ilmenite-type MgGeO3 [R-3], -0.75% uniaxial strain along [11-20]
functional: DFT (LDA)
ΔE vs. the undeformed cell: 0.561 meV per atom
uniaxial stress (+ tensile, − compressive): -2.280 GPa

Cu2HOI [Pnma]
functional: SevenNet-0 (machine-learned potential)
volume: 19.0 Å3/atom

TiTa3C4 [P3m1]
functional: DFT (LDA)
volume: 13.3 Å3/atom

Cd4AsPCl2 [Pm], Pm order with 62% unlike pairs
functional: HSEsol
computed band gap: 1.52 eV